Computed values

SiF adsorbate on the Co/Si-terminated CoSi2(110) facet / r²SCAN+rVV10//rev-vdW-DF2 (remark: the same calculation in rev-vdW-DF2 missed its lab check) / E_f [HF(g)/SiH4(g)/H2(g) reference] -2.27 eV
V_O defect in the interface region of a-Al2O3 on a-SiO2, 5.2 Å inside amorphous Al2O3 from interface 1, site with 4 bonds to Al, EF set at EV of amorphous Al2O3, exchange with O2 molecules / HSE06 hybrid DFT (remark: one site in one model; includes a wider rearrangement of the stack; not converged with the cell's size; not checked against measurements) / defect formation energy in charge state +1 2.93 eV
an interstitial N2 molecule in amorphous Ga-Zn oxide (Ga:Zn = 2:1), at a site beside a void where it rests at charge 0 as an N2 molecule, with N bonded to no metal, and N bonded to no metal, Fermi level at the conduction band minimum, against N2 gas / r2SCAN meta-GGA (remark: a learned potential made the glass; not checked against measurements; without dispersion; one site in one model) / formation energy in charge state 0 0.28 eV
nitrogen substituting for oxygen in amorphous Ga2O3, former O site (4 × Ga, originally 1.86, 1.94, 2.05, 2.08 Å), EF at CB edge, vs. 1/2 N2 and 1/2 O2 / HSE06 hybrid DFT (remark: a learned potential made the glass; not checked against measurements, and a related check on crystals missed; one site in one model) / formation energy in charge state +1 5.82 eV / formation energy in charge state -1 3.07 eV
Cu(cyclo[CCHCHCHCH]) adsorbed on Al-terminated θ-CuAl2(001) / RPBE//rev-vdW-DF2 (remark: the same calculation in rev-vdW-DF2 missed its lab check) / ΔEf (vs. Cu(s), CH4(g), H2(g)) 6.76 eV
CCO adsorbed on the Pt (111) facet / r²SCAN+rVV10//rev-vdW-DF2 (remark: the same calculation in rev-vdW-DF2 missed its lab check) / E_f [CH4(g)/H2O(g)/H2(g) reference] 3.19 eV
SiHCl adsorbed on the W (110) facet / optB88-vdW//rev-vdW-DF2 (remark: the same calculation in rev-vdW-DF2 missed its lab check; some starts fell apart, so it may be short-lived) / E_f [SiH4(g)/HCl(g)/H2(g) reference] -2.69 eV
an interstitial O2 molecule in amorphous In-Ga-Zn oxide (In:Ga:Zn = 2:3:1), at a site beside a void where it rests at charge 0 as a triplet O2 molecule, with O bonded to no metal, and O bonded to no metal, Fermi level at the conduction band minimum, against O2 gas / HISS (remark: a learned potential made the glass; not checked against measurements, and a related check on crystals missed; without dispersion; one site in one model) / formation energy in charge state 0 1.30 eV / formation energy in charge state -1 0.23 eV / formation energy in charge state -2 -0.90 eV
CH3NHCH2CH2 adsorbate on the Ni/Si-terminated NiSi(111) facet / RPBE//rev-vdW-DF2 (remark: the same calculation in rev-vdW-DF2 missed its lab check) / E_f [CH4(g)/NH3(g)/H2(g) reference] 2.50 eV
Al(CH3CH(CH2)CH3)Cp adsorbed on Al/Rh-terminated RhAl(110) / r²SCAN+rVV10//rev-vdW-DF2 (remark: the same calculation in rev-vdW-DF2 missed its lab check) / ΔEf (vs. Al(s), CH4(g), H2(g)) 6.47 eV
cyclo-C(CH)CHCHCHCH adsorbed on Rh(111) / optB88-vdW//rev-vdW-DF2 (remark: the same calculation in rev-vdW-DF2 missed its lab check) / E_form using CH4 gas and H2 gas as references 5.29 eV
chlorine-on-oxygen substitutional defect in amorphous indium-gallium-zinc oxide (In:Ga:Zn molar ratio of 1:1:4), site: O, original coordination: 2 Ga (1.85, 1.85 Å) + 1 Zn (1.92 Å), Fermi level: CBM, reference states: ½Cl2 and ½O2 / r2SCAN meta-GGA (remark: a learned potential made the glass; not checked against measurements; one site in one model) / formation energy in charge state +1 2.05 eV